Simulation summary

1. rock-salt barium oxide (space group Fm-3m, #225): GGA-PBE cell parameter a 5.574 Å, ρ 5.882 g/cc, average nearest-neighbor distance ⟨dNN⟩ 2.787 Å, average distance from Ba to its 6 nearest neighbors 2.787 Å; vs measured: a = 5.523 Å (face-centred cubic), density = 6.09 g/cm³ (halite, calculated from molar volume)
2. Al2SbBi (space group P-4m2): DFT-LDA cell parameter a 4.398 Å, c-axis lattice parameter 6.199 Å
3. Pb3SeTe2 (space group I4/mmm, #139): GGA-PBEsol cell parameter a 4.476 Å, c-axis lattice parameter 18.94 Å, ρ 8.364 g/cc, average nearest-neighbor distance ⟨dNN⟩ 3.103 Å, shortest interatomic distance d_min 3.038 Å
4. InGaN2 (space group P3m1, #156), substitutional Sc impurity at the In site (Sc_In), 1 out of 9: GGA-PBE cell parameter a 3.390 Å, c-axis lattice parameter 5.555 Å, ⟨d⟩ from the doped site to its 4 NNs 2.084 Å, per-atom volume change ΔV/V0 -0.580 %